At the harmonic transition-state theory on RPBE//rev-vdW-DF2 level, the loss of one N atom from adsorbed NHN to the Ru(10-15) surface, leaving NH* and N* shows a log10 of the forward rate coefficient in s⁻¹ at 200 °C of 10.3, a log10 of the forward rate coefficient in s⁻¹ at 300 °C of 10.8, a log10 of the forward rate coefficient in s⁻¹ at 400 °C of 11.2 and a base-10 logarithm of the per-site reverse rate constant in s⁻¹ at 300 °C and unit coverages of -1.5.